Calculated properties

tetragonal Al₂Ru₃Mo (space group P4/mmm), (1 1 0) surface plane, 8.4 Å film by DFT (r2SCAN) -> mean nearest-neighbour (NN) spacing 2.551 Å, slab thickness d between the centres of the outermost atoms 6.596 Å, closest atom–atom distance 2.461 Å
Sc2SiO5 (space group I41/amd) by rigid-ion Morse (force field) -> bulk elastic modulus 188 GPa
monoclinic Hf₅ScN₆ (space group C2/m), neutral antisite Sc on the Hf sublattice (ScHf) (site 1 of 3), 36-atom cell, from the pure elements by r2SCAN+rVV10 -> formation enthalpy -1.02 eV
trigonal ordered WS₀.₅Se₀.₅Te (space group P3m1) by GW (G0W0 from r2SCAN) -> calculated widest band gap in the vicinity of the Fermi level 0.709 eV, calculated HOMO-LUMO gap 0.709 eV
tetragonal W₃Ta₅ (space group P4/mmm) by EAM (force field) -> average volume per atom 17.1 Å³ per atom
W3MoS3Te5 (space group P1), P substituting for S (site 3 of 3), 1 in 6 by r2SCAN+rVV10 -> a-axis length 3.406 Å, b lattice parameter 5.893 Å, c-axis length 13.92 Å, mean distance between the dopant and its 3 nearest neighbours 2.421 Å, volume change per atom -0.531 %
hexagonal InPdPtY (space group P6₃mc), Sr-for-Y substitution (SrY), 1 in 8 by hybrid DFT (HSE06) -> ΔE_sub 1.44 eV
tetragonal PbCaBa (space group P4/nmm), (0 0 1) surface plane, 8.4 Å film by N12-SX -> CBM depth below vacuum 1.46 eV
tetragonal Nb₂HfN (space group P4/nmm) by PET-MAD-S 1.6 (machine-learned potential) -> arithmetic mean of the Voigt and Reuss shear moduli 57.18 GPa, modulus of elasticity (Hill average) 153.4 GPa, elastic stiffness c11 270.6 GPa, elastic stiffness c12 110.6 GPa, elastic stiffness c13 119.2 GPa, elastic stiffness c33 220.4 GPa
tetragonal InLaOSe₂ (space group P4/nmm), (1 0 0) surface plane, 8.2 Å film by PBEsol+D3(BJ) -> IP 4.43 eV
monoclinic MoNb₂TaGe₈ (space group Pm), Al-for-Ge substitution (AlGe) (site 1 of 8), 1 in 16 by hybrid DFT (HSE06) -> density of states within about 0.4 eV of the Fermi energy 0.396 states/eV per atom
tetragonal GaNi₂V (space group P4/mmm), (1 1 0) surface plane, 5.6 Å film by DFT-LDA -> work function 4.61 eV
trigonal NbZr₄HfN₆ (space group P3m1), neutral N vacancy (VN) (site 1 of 6), 36-atom cell, from the pure elements by hybrid DFT (HSE06) (remark: doubtful: it includes the strain energy of another functional's geometry) -> formation enthalpy 3.33 eV
monoclinic Bi₃SbSe₄Cl₄ (space group Cm) by rVV10 -> bulk elastic modulus 24 GPa
rhombohedral PdPt₂Si₄ (space group R-3m), Ir-for-Pt substitution (IrPt), 1 in 8 by N12 (remark: doubtful: it includes the strain energy of another functional's geometry) -> ΔE_sub -0.22 eV
MgLaCuGa (space group F-43m), Cd substituting for Mg, 1 in 8 by PET-OMAD-S (machine-learned potential) -> ΔE_sub 0.06 eV
monoclinic TlCs₂Sb (space group P2₁/m), (0 1 0) surface plane, 4.7 Å film by DFT (r2SCAN) -> calculated minimum direct band gap 1.359 eV
Li2SrSe2 (space group P-3m1) by DFT-LDA (remark: doubtful: it includes the strain energy of another functional's geometry) -> ΔE_f -1.61 eV per atom
monoclinic Ga₅InTeSe₅ (space group Cm) by PET-OMat-S+D3(BJ) (machine-learned potential) -> average volume per atom 26.3 Å³ per atom
triclinic AlAg₂TeSe₄ (space group P1), Ge-for-Al substitution (GeAl), 1 in 4 by DFT (r2SCAN) -> a-axis length 6.260 Å, b lattice parameter 6.589 Å, c-axis length 6.604 Å, mean distance between the dopant and its 4 nearest neighbours 2.390 Å, volume change per atom 1.735 %
padmaite (BiPdSe), Pt-for-Pd substitution (PtPd), 1 in 8 by hybrid DFT (HSE06) -> density of states within about 0.4 eV of the Fermi energy 0.335 states/eV per atom
monoclinic ordered Ga₀.₁₂₅Al₀.₈₇₅P₀.₈₇₅As₀.₁₂₅ (space group Cm) by r2SCAN+D3(BJ) -> mean high-frequency relative permittivity 7.661, orientationally averaged refractive index in the long-wavelength limit 2.768
tetragonal Sc₂GeTe₄ (space group I-4m2), (1 0 0) surface plane, 5.8 Å film by DFT (PBEsol) -> IP 4.94 eV
AlTa₄C₃ MAX phase by r2SCAN+SOC -> density of states within about 0.4 eV of the Fermi energy 0.299 states/eV per atom